Simulation summary

crystal & space group & case & theory & average nearest-neighbor outward relaxation at the defect site [Å] & maximum atomic displacement in the host lattice [Å] \\
\hline
ordered W$_{0.25}$Mo$_{0.75}$S$_{1.5}$Se$_{0.5}$ & P3m1 & neutral sulfur-site vacancy (site 4 of 6), 36-atom supercell & PBE+D3(BJ) & -0.005 & 0.082 \\
In$_{2}$Ga$_{3}$AlSb$_{6}$ & P3m1 & neutral aluminum on the indium site (site 1 of 2), 36-atom supercell & LDA & -0.109 & 0.116 \\
CrZn$_{3}$As$_{2}$Cl$_{2}$ & Cmm2 & neutral arsenic on the zinc site (site 1 of 2), 32-atom supercell & PBEsol & 0.351 & 0.718 \\
Ti$_{3}$HfCN$_{3}$ & R3m & neutral nitrogen-site vacancy (site 3 of 3), 32-atom supercell at +4.5% (0001) epitaxial strain & PBEsol & 0.064 & 0.101 \\
ordered In$_{0.5}$Al$_{0.5}$As$_{0.5}$Sb$_{0.5}$ & R3m & neutral antimony-site vacancy, -1.2% biaxial strain in the (0001) plane of the ordered structure, 28-atom supercell & PBE & -0.252 & 0.724 \\
CuGaW2O8 & P2 & neutral O vacancy (site 2 of 4), 24-atom cell & PBEsol & -0.142 & 0.671 \\
beta′-ZnAg & Pm$\bar{3}$m & neutral silver-site vacancy, 32-atom supercell & PBE & -0.164 & 0.164 \\
GaAl$_{5}$As$_{6}$ & Pmm2 & neutral arsenic-site vacancy (site 1 of 4), 24-atom supercell & PBEsol & -0.273 & 0.411 \\
Hf2SnSiO8 & I-4m2 & neutral Hf vacancy (8-fold site), 24-atom cell & PBEsol & 0.276 & 0.402 \\
ordered Sn$_{0.5}$Si$_{0.5}$C & P3m1 & neutral tin-site vacancy (site 3 of 3), 36-atom supercell & PBEsol & -0.029 & 0.159 \\
1T-TiSe$_{2}$ & P$\bar{3}$m1 & neutral selenium-site vacancy, 27-atom supercell at -3.6% (0001) epitaxial strain & PBE+D3(BJ) & 0.212 & 0.212 \\
Sr$_{2}$ScVO$_{6}$ & I4/m & neutral scandium on the strontium site, 30-atom supercell & PBE & -0.059 & 0.696 \\
Si$_{2}$CGe & R3m & neutral germanium-site vacancy, 28-atom supercell & LDA & -0.353 & 0.509 \\
2H-MoTe2 & P63/mmc & neutral Mo-on-Te antisite, under +2% of biaxial strain in the (0001) plane, 24-atom cell & rev-vdW-DF2 & -0.140 & 0.143 \\
ordered Ge$_{0.375}$Si$_{0.625}$ & R3m & neutral silicon on the germanium site (site 1 of 3), 32-atom supercell & PBEsol & -0.033 & 0.039 \\
AlBN$_{2}$ & R3m & neutral boron on the aluminum site, 28-atom supercell & r²SCAN & -0.185 & 0.188 \\
ordered InP$_{0.25}$Sb$_{0.75}$ & P$\bar{4}$m2 & neutral antimony on the phosphorus site, 32-atom supercell & PBEsol & 0.191 & 0.193 \\
ordered Si$_{0.125}$Ge$_{0.875}$ & P$\bar{4}$3m & neutral silicon-site vacancy, 32-atom supercell & PBEsol & -0.411 & 0.411 \\
SrPtSi & P213 & neutral Si vacancy, 24-atom cell & PBE & 0.007 & 0.191 \\
PdNi$_{2}$ & P$\bar{3}$m1 & neutral nickel-site vacancy, 27-atom supercell & PBEsol & -0.017 & 0.057 \\
ordered KCl$_{0.5}$Br$_{0.5}$ & R$\bar{3}$m & neutral bromine-site vacancy, 28-atom supercell & PBEsol & -0.005 & 0.006 \\
Na$_{2}$MgPb & P6$_{3}$/mmc & neutral sodium-site vacancy, 32-atom supercell & r²SCAN & -0.160 & 0.545 \\
ordered Hg$_{0.4}$Zn$_{0.6}$S$_{0.8}$Se$_{0.2}$ & Cm & neutral selenium on the sulfur site (next to 1 Hg and 3 Zn), 30-atom supercell & r²SCAN & 0.087 & 0.124 \\
NbW2CN2 & P-6m2 & neutral W vacancy, 24-atom cell & LDA & 0.056 & 0.112 \\